First-principles data

clean Mo(110), reaction Hf(NMe2)4 → C8H23HfN4* + H* (by C-H scission; Hf(NMe2)4 = tetrakis(dimethylamido)hafnium) at a full inhibitor layer of bis(dimethylamino)dimethylsilane (bound by SiMe2(NMe2)2 → SiC6H17N2* + ½ H2; 2.0 per nm²), slab cell with a surface area of 1.54 nm² / rev-vdW-DF2//r2SCAN+rVV10 (remark: not checked against measurements; a product has no bond to the surface, and might desorb; the inhibitors move aside, over an unknown barrier) / final-state energy with products adsorbed, relative to reactants at infinite separation: 0.43 eV
Ru(0001) whose terrace holds 6.0 Cl atoms per nm², etch step *RuO + *Cl → RuOCl(g) (the Ru is an adatom, and takes Cl from the terrace), A = 1.01 nm² per surface cell / RPBE//r2SCAN+rVV10 (remark: not checked against measurements; a structure isn't fully relaxed; other bonds change too; the open-shell product is less sure) / reaction energy to the separated products: 2.86 eV / product desorption energy from the most stable adsorption geometry found: 3.50 eV